Calculated properties

When a Zn atom (bonded to 4 O; 2.81 Å from the defect) at interstitial H (charge +1; as a hydroxyl; nearest metals Zn at 2.4 Å, Ga at 2.5 Å, Zn at 2.6 Å, Ga at 2.6 Å and Zn at 2.8 Å) in amorphous Ga-Zn-O with Ga:Zn = 1:5 is calculated with HSE06 on r2SCAN geometries (remark: such values missed their lab check; a learned potential made the glass), the electric quadrupole interaction constant C_Q(⁶⁷Zn) is 21.8 MHz.
When a Zn atom (bonded to 4 O; 3.88 Å from the defect) at an O vacancy holding two H (charge 0; as two H on metals; the missing O was bonded to 4 Zn; nearest metals Zn at 1.9 Å, Zn at 1.9 Å, Zn at 2.3 Å, Zn at 2.4 Å and Zn at 3.1 Å) in amorphous In-Zn-O with In:Zn = 1:5 is calculated with LAK on r2SCAN geometries (remark: such values missed their lab check; a learned potential made the glass), the electric quadrupole interaction constant C_Q(⁶⁷Zn) is 13.9 MHz.
We ran HSE06 on r2SCAN geometries on a Zn atom (bonded to 4 O; 3.99 Å from the defect) at an O vacancy (charge 0; the missing O was bonded to 2 Ga and 1 Zn; nearest metals Ga at 1.5 Å, Ga at 1.7 Å, Zn at 2.5 Å, Ga at 3.5 Å and Ga at 3.8 Å) in amorphous Ga-Zn-O with Ga:Zn = 1:1 (remark: such values missed their lab check; a learned potential made the glass) and found that its electric quadrupole interaction constant C_Q(⁶⁷Zn) is 17.8 MHz.
We ran r2SCAN with semicore states on a Zn atom (bonded to 4 O at 1.97 to 2.11 Å) in amorphous In-Zn-O with In:Zn = 1:2 (no defects, quench #5) (remark: such values missed their lab check; a learned potential made the glass) and found that its electric quadrupole interaction constant C_Q(⁶⁷Zn) is 16.0 MHz.
We ran LAK on r2SCAN geometries on a Zn atom (bonded to 3 O and 1 H; to 4 O without the defect; 1.70 Å from the defect) at an O vacancy holding one H (charge -1; as H on metal; the missing O was bonded to 4 Zn; nearest metals Zn at 1.7 Å, Zn at 2.0 Å, Zn at 2.3 Å, Zn at 2.7 Å and Zn at 3.3 Å) in amorphous Ga-Zn-O with Ga:Zn = 1:2 (remark: such values missed their lab check; a learned potential made the glass; it may ionize in a larger cell; metals trap two of the electrons, and in HSE06 such forms are almost never as stable as charge +1; includes a lasting rearrangement of the glass) and found that its electric quadrupole interaction constant C_Q(⁶⁷Zn) is 22.0 MHz.
We ran LAK on r2SCAN geometries on a Zn atom (neighbours O at 1.81, 1.90 and 1.92 Å; nearest metal Zn at 2.76 Å; 2.36 Å from the defect) at an O vacancy (charge +2; the missing O was bonded to 1 In and 3 Zn; nearest metals Zn at 2.4 Å, In at 2.4 Å, Zn at 2.5 Å, Zn at 2.7 Å and Zn at 2.9 Å) in amorphous In-Zn-O with In:Zn = 1:3 (remark: such values missed their lab check; a learned potential made the glass) and found that its electric quadrupole interaction constant C_Q(⁶⁷Zn) is 58.5 MHz and its quadrupole asymmetry parameter η is 0.45.